Computed values

DFT (r2SCAN) run on NiCuZn [P4mm] finished: cell volume per atom = 11.6 Å3/atom
DFT (PBE) run on YOs₂ [Fd3̄m] finished: mass density = 14.32 g/cm3, cohesive energy Ec = 7.26 eV per atom, electronic density of states at the Fermi level N(EF) = 1.17 per eV per atom